Simulation summary

binary-encounter-Bethe (BEB) theory on G0W0 levels//ωB97X-D3(BJ) predicts that gaseous ZrCpBr2 (name: dibromo(cyclopentadienyl)zirconium) (remark: not checked against measurements) has a total electron-impact ionization cross section at 50 eV of 24.7 Å², a total electron-impact ionization cross section at 70 eV of 25.3 Å², a total electron-impact ionization cross section at 100 eV of 24.0 Å², a total electron-impact ionization cross section at 200 eV of 18.4 Å², a total electron-impact ionization cross section at 500 eV of 10.5 Å² and a total electron-impact ionization cross section at 1000 eV of 6.30 Å².